Calculated properties

MS2 gives monoclinic Ta2WS6 [Cm] a density of electronic states g(E) within roughly 0.2 eV on either side of the Fermi level of 0.521 states/eV per atom. DFT-LDA gives monoclinic AuCu3Sn4 [C2/m] a density of electronic states g(E) within roughly 0.4 eV on either side of the Fermi level of 0.332 states/eV per atom. GGA-PBEsol gives a slab model of the (100) surface of MgZn2Te3 (about 11 Å thick ({110} on the underlying cubic axes), with O for the outermost Te) a work function Φ of 4.37 eV. HSEsol gives the (010) surface of Hg2ZnTe3 [Imm2] (13.8 Å film) an ionization potential of 5.53 eV. GGA-PBEsol gives the (11-20) surface of trigonal BiSbTe [P3m1] (6.6 Å film) an electron affinity χ of 4.06 eV. DFT-LDA gives the (0001) surface of ilmenite CdSnO3 [R-3] (20.0 Å film) an electron affinity χ of 5.40 eV. GGA-PBE gives the neutral point defect V_S (site 2 of 3) in α-aluminum sulfide [P61] (30-atom cell, Al-rich) a formation enthalpy of 1.04 eV. PBE0 predicts that the (11-20) surface of Sc2InAlN4 [R-3m] (6.3 Å film) has an electron affinity χ of 2.71 eV. PBE0@PBE predicts that the neutral point defect Ge_Si in rhombohedral Mg2GeSiO6 [R3] (40-atom cell) has a theoretical widest band gap in the vicinity of the Fermi level of 7.225 eV and a theoretical energy separation between the highest filled and lowest empty states of 7.225 eV. GGA-PBEsol gives the (0001) surface of hexagonal sodium antimonide (14.3 Å film) an electron affinity χ of 2.29 eV. As measured, Na3Sb (P63/mmc) has an electron affinity of 2.1 eV. GGA-PBE predicts that PtPdGeSi [Pmc21] has a density of electronic states g(E) within roughly 0.4 eV on either side of the Fermi level of 0.280 states/eV per atom. GGA-PBEsol gives the (010) surface of ZrTiSi2 [Pmc21] (15.4 Å film) a work function Φ of 3.80 eV.